Relaxed structures from a DFT study of the reaction O-H* + SiH3(NiPr2) → O-SiH2(NiPr2)* + H2 (first ligand exchange) on amorphous SiO2 with 4.1 OH per nm²

They can include metastable forms, forms that only their symmetry keeps from distorting, and reference structures, such as a clean host or a free molecule. Many lattices were held, and may come from another functional. Learned potentials proposed many of the starting structures, and made any amorphous part.

A slab (6 C, 29 H, 1 N, 60 O and 30 Si atoms), relaxed in r2SCAN+rVV10 with the first 34 atoms held:
126
Lattice="12.0481 0 0 -0.1842 12.0409 0 0 0 27.5" pbc="T T F"
H 6.495 8.504 6
H 1.397 2.37 6.221
H 5.891 4.253 6.189
H 11.44 11.547 6.235
O 0.269 11.591 6.618
O 0.771 2.226 6.933
O 8.161 3.645 7.092
H 10.633 4.226 7.212
Si 6.606 3.958 7.436
Si 6.571 8.685 7.449
Si 0.771 0.764 7.654
O 7.192 10.182 7.743
H 2.94 4.14 7.884
Si 9.444 3.98 8.027
O 5.941 2.668 8.148
O 7.549 7.546 8.092
O 5.076 8.57 8.086
O 2.237 0.405 8.21
O 6.488 5.182 8.481
O 9.145 0.083 8.704
O 11.695 0.874 8.784
O 9.067 5.368 8.81
O 3.884 10.753 8.875
O 9.703 2.679 8.951
Si 7.654 6.183 8.968
Si 7.948 10.878 9
Si 3.326 0.06 9.347
Si 10.2 1.178 9.301
Si 4.285 9.267 9.312
O 8.806 9.659 9.647
O 2.968 8.441 9.835
O 6.863 11.426 10.101
O 5.329 9.28 10.562
O 2.308 11.819 10.685
Si 3.023 4.296 9.329
O 3.018 5.892 9.454
O 4.469 1.164 9.658
Si 5.364 2.512 9.664
O 4.393 3.75 9.993
O 1.819 3.587 10.154
O 7.317 6.421 10.534
Si 2.847 7.018 10.569
O 6.538 2.596 10.79
O 10.347 1.094 10.904
Si 9.195 9.47 11.219
O 1.397 6.783 11.259
O 11.735 3.279 11.529
O 10.668 10.018 11.528
O 4.132 7.024 11.575
O 9.04 3.181 11.743
Si 1.303 3.317 11.668
O 9.003 7.955 11.711
Si 7.105 11.484 11.702
Si 10.454 2.375 11.902
Si 4.962 8.395 11.908
Si 7.617 2.426 11.986
Si 7.659 7.073 11.968
Si 2.006 0.284 12.144
O 7.965 0.849 12.074
O 8.164 10.346 12.107
O 1.957 1.922 12.226
O 0.323 11.806 12.391
O 6.405 7.985 12.496
O 1.691 4.586 12.637
Si 1.159 6.136 12.736
O 5.847 11.301 12.699
Si 11.393 10.615 12.846
O 3.97 9.25 12.851
O 7.944 6.023 13.152
O 11.704 6.156 13.34
O 2.764 11.622 13.27
O 10.709 1.872 13.404
O 0.185 9.364 13.428
O 7.117 2.786 13.481
O 1.951 7.207 13.686
O 10.311 11.294 13.883
Si 3.367 10.269 13.956
H 5.533 4.408 14.191
H 3.796 4.755 14.151
H 4.958 6.076 14.226
Si 5.96 11.258 14.346
Si 1.148 8.463 14.382
H 8.014 10.354 14.407
Si 10.3 0.765 14.504
C 4.752 5.064 14.581
Si 8.272 6.379 14.725
O 9.706 7.155 14.744
O 7.152 10.266 14.837
O 6.253 0.724 14.882
O 8.785 1.154 14.942
Si 7.344 1.912 14.855
Si 11.203 6.564 14.866
O 2.284 9.495 14.887
O 4.58 10.678 14.931
H 4.035 2.602 15.015
H 7.067 8.247 15.175
H 2.103 4.115 15.339
O 7.126 7.302 15.386
O 0.158 7.733 15.436
H 1.606 2.442 15.549
O 8.513 5.036 15.58
O 11.3 0.809 15.774
H 7.866 4.317 15.786
O 11.265 5.282 15.846
C 3.673 2.751 16.042
C 2.227 3.238 15.973
H 10.375 4.918 16.003
O 7.081 2.906 16.093
C 4.726 5.087 16.102
H 3.146 0.674 16.169
H 11.299 1.593 16.328
H 6.084 3.154 16.33
H 2.681 5.869 16.283
H 3.963 7.085 16.265
H 5.703 5.454 16.437
C 3.694 6.087 16.624
C 3.715 1.403 16.75
N 4.627 3.702 16.693
H 4.731 1.023 16.862
H 1.841 3.48 16.968
H 3.249 1.46 17.74
H 3.681 6.13 17.717
Si 4.734 3.694 18.454
H 5.615 4.832 18.798
H 5.353 2.434 18.914
H 3.424 3.858 19.134
